Task: estimate the r2SCAN meta-GGA result for L12 Al3U (+2.25% uniaxial strain along [001]) (remark: not the ground state).
Answer: density of states within about 0.2 eV of the Fermi energy 0.655 states/eV per atom, spin polarization around the Fermi energy 38.49 %, largest single-site spin moment (m_max) 2.236 μB, energy relative to the unstrained structure 4.548 meV/atom and axial stress under uniaxial loading (tensile positive) 3.305 GPa

Q: What does rMS-RPBEl give for BeSe2 [C2/m] (at 2 GPa) (remark: doubtful)?
A: The density of states within about 0.2 eV of the Fermi energy is 0.168 states/eV per atom, the Fermi-surface average of v_F is 5.186 10⁵ m/s and the enthalpy difference with respect to the Pnnm structure is 76.34 meV/atom.

Q: What does r2SCAN meta-GGA give for Ta2Mo9 [C2/m]?
A: The cell volume per atom is 16.1 Å³/atom.

Q: What does MS0 give for FeO8RuSr3 [R3m]?
A: The density of states within about 0.4 eV of the Fermi energy is 0.290 states/eV per atom, the spin polarization around the Fermi energy is -19.94 % and the largest single-site spin moment (m_max) is 2.794 μB.

Task: estimate the HSE06 hybrid DFT result for Cd3HgTe4 [Fmm2] (-0.75% uniaxial strain along [110]).
Answer: cell volume per atom 35.2 Å³/atom

Task: estimate the SOGGA11 result for Ni4GaSn2Sb [I4/mmm].
Answer: cell volume per atom 18.3 Å³/atom

Task: estimate the TM result for S2Ta [R-3m] (remark: doubtful: it includes the strain energy of another functional's geometry).
Answer: ΔE_f -1.12 eV/atom
Experimentally, S2Ta (hexagonal) has a formation enthalpy of -354 kJ/mol (298 K).

Q: What does r2SCAN meta-GGA give for Sr4Hf3O10 [I4/mmm] (at 10 GPa)?
A: The cell volume per atom is 13.6 Å³/atom.